| formula | symmetry | case | method | remark | result |
|---|---|---|---|---|---|
| BaZn2O3 | Immm | Na interstitial (Na_i) | the study of a defect (r2SCAN, against HSE06's band edges) | - | ΔEf of the defect at midgap under optimal growth conditions for its formation 2.21 eV; energy to form the interstitial from its elemental reservoir at a mid-gap Fermi level 1.54 eV |
| Lu7Nb8CrC16 | P-1 | - | r2SCAN | the magnetic order is undecided | magnetic moment per atom 0.00 μB/atom |
| Sr2Zn2As3 | C2/m | - | HSE06 | - | calculated Eg^dir 0.71 eV; calculated fundamental gap including spin–orbit effects 0.65 eV |
| MnFe4 (015) | Fmmm | - | r2SCAN | - | surface formation energy 2.06 J/m² |